First-principles data

Calculations on NbTa5S8 in No. 6 (at 4.5 gigapascals) with r2SCAN yield a V/N of 18.5 Å³ per atom.